Calculated properties

Compound, Symmetry, Method, Result, observed
lammerite (Cu3(AsO4)2), P21/c, r²SCAN shifted to the HSE06 gap, refractive index at 589 nm at 43° to the c axis 1.88; refractive index along the b axis at 589 nm 2.08; refractive index n at 23° from [100] (λ = 589 nm) 2.08, "refractive index = 1.9 (lammerite, at 589 nm)"
LaAgSe2, P-421m, r²SCAN+rVV10 shifted to the HSE06 gap, n(E ⊥ c) at 589 nm 2.97; c-axis refractive index at 589 nm 2.87, -
Bi2GeS4, R-3m, r²SCAN+rVV10 shifted to the HSE06 gap, n(E ⊥ c) at 589 nm 5.42; c-axis refractive index at 589 nm 4.60, -
PbTcI6, C2/m, r²SCAN+rVV10 shifted to the HSE06 gap, refractive index at 589 nm at 12° to the c axis 2.97; refractive index along the b axis at 589 nm 3.23; refractive index n at 12° from [100] (λ = 589 nm) 3.25, -
K3TaTeSe3, R3m, r²SCAN+rVV10 shifted to the HSE06 gap, n(E ⊥ c) at 589 nm 2.40; c-axis refractive index at 589 nm 2.44, -
K2CdF4, Pbam, r²SCAN shifted to the HSE06 gap, real part of the refractive index for E ∥ a at 589 nm 1.45; refractive index along the b axis at 589 nm 1.45; c-axis refractive index at 589 nm 1.46, -
Hg2GeF8, C2/m, r²SCAN shifted to the HSE06 gap, refractive index along the b axis at 589 nm 1.60; principal refractive index at 589 nm (axis close to the bc-plane normal) 1.67; refractive index at 589 nm at 6° to the c axis 1.68, -
Ag2MgMn2O6, R-3, r²SCAN+U shifted to the HSE06 gap, n(E ⊥ c) at 589 nm 2.67; c-axis refractive index at 589 nm 2.62, -